First-principles data

Within DFT (PBEsol), CuHg2InSe4 (space group Cm) is found to have a softest optical mode frequency at q = 0 (negative if unstable) of 21.19 cm-1.
Within MACE-MPA-0 (machine-learned potential), Ca2Sr6NiPd (space group Amm2) is found to have a Voigt–Reuss–Hill shear modulus of 10.44 GPa, an isotropic Young's modulus in the Voigt–Reuss–Hill (VRH) scheme of 25.99 GPa, a Γ-point frequency of the computational cell's topmost phonon branch of 161.1 cm-1, a mixing energy relative to CaSr3Pd and CaSr3Ni in the I4mm structure of 0.793 meV atom⁻¹, an isotropic Poisson ratio (VRH) of 0.245 and a vL (polycrystal) of 3.235 km s⁻¹.